Calculations on the reaction ZnF* + H* → Zn* + HF* on Pt(111) with optB88-vdW//rev-vdW-DF2 (remark: this method puts whole depositions too far uphill) yield a reaction energy relative to isolated adsorbed species, without coadsorbate interactions of 0.65 eV. Calculations on the reaction CH3CH2I* → CH3CHI* + H* on Mo(110) precovered with 5.3 Br per nm² (1.12 nm² cell) with r2SCAN+rVV10//rev-vdW-DF2 (remark: not checked against measurements; an adsorbed state may be short-lived) yield a reaction energy relative to isolated adsorbed species, without coadsorbate interactions of 2.25 eV. With RPBE//rev-vdW-DF2, we obtain for the elementary step CH2CHCO* + O* → CHCHCO* + OH* on Ni(111) (remark: not checked against measurements) a reaction energy relative to isolated adsorbed species, without coadsorbate interactions of 0.09 eV. Calculations on the cleavage of Al(CH3)I* into Al(CH3)* and I* on Al/Cu-terminated η2-CuAl(001) (setting with b shortest and a longest) with rev-vdW-DF2 (remark: this method puts whole depositions too far uphill) yield a reaction energy relative to isolated adsorbed species, without coadsorbate interactions of -0.07 eV. Calculations on the reaction N-Zr(NEtMe)3* + NH3 + NH3 → N-Zr(NH2)(NEtMe)2* + HNEtMe + NH3 (co-reactant's ligand exchange; following N-H* + Zr(NEtMe)4 → N-Zr(NEtMe)3* + HNEtMe; the grafted Zr is bonded to one NH and one NH2 of the surface) on NH2/NH-terminated β-Si3N4(0001) (6.0 and 6.0 nm⁻², respectively) (1.50 nm² supercell) with rev-vdW-DF2//r2SCAN+rVV10 (remark: not checked against measurements) yield a reaction energy from separated reactants to separated products of 0.12 eV, a net energy change from isolated reactants to isolated products at the most favorable site examined of -0.15 eV, an energy of the adsorbed products relative to the separated reactants, prior to desorption of -0.27 eV and a combined desorption energy of both gaseous products of 0.39 eV. Calculations on the etch step *OH + *OH → *O + H2O(g) (H2O forming from OH and a neighbouring OH; once the site has reacted with 2 HBr) on bare monoclinic ZrO2(001) (1.07 nm² cell) with ωB97M-V//r2SCAN+rVV10 (remark: not checked against measurements; the initial surface may have a lower form; the product is barely a minimum; the surface is metastable, as it has a lower form) yield an energy of reaction to the adsorbed products, desorption energy not included of 0.25 eV. With rev-vdW-DF2, we obtain for the reaction Si2H6* + Br* → SiH3SiH2* + HBr* on Sc/Si-terminated ScSi(010) (axes c < a < b) (remark: not checked against measurements) a reaction energy relative to isolated adsorbed species, without coadsorbate interactions of 2.24 eV. With rev-vdW-DF2, we obtain for the reaction Al(N(CH3)2)I2* → Al(N(CH3)2)I* + I* on Al/Cu-terminated θ-CuAl2(101) (remark: this method puts whole depositions too far uphill) a reaction energy relative to isolated adsorbed species, without coadsorbate interactions of -0.01 eV. Calculations on splitting of Co(CO)2(NO)* into co-products Co(CO)2* and NO* on the (0001) face of cobalt with optB88-vdW//rev-vdW-DF2 (remark: this method puts whole depositions too far uphill; a ligand is bound by another atom than usual) yield a reaction energy relative to isolated adsorbed species, without coadsorbate interactions of -0.17 eV. With rev-vdW-DF2, we obtain for the elementary step SiIOC(CH3)(CHC(CH3)(O))* → SiI* + acac* on Ni/Si-terminated NiSi(010), axis setting b < a < c (acac: acetylacetonate) (remark: not checked against measurements) a reaction energy relative to isolated adsorbed species, without coadsorbate interactions of -0.29 eV. With RPBE//rev-vdW-DF2, we obtain for the reaction CH3O* → HCHO* + H* on Al/Ru-terminated RuAl(110) (remark: not checked against measurements) a reaction energy relative to isolated adsorbed species, without coadsorbate interactions of -0.04 eV. Calculations on the ligand transfer F* + BCl3 → Cl* + BFCl2, which hands Cl to a top In atom (originally bonded to 6 F; already with 2 Cl in place of as many F) on (01-12) InF3 (1.17 nm² surface cell) with HSE06-D3(BJ)//r2SCAN+rVV10 (remark: not checked against measurements; other bonds change too) yield a ΔE_rxn (separated reactants → adsorbed products, before desorption) of -1.22 eV.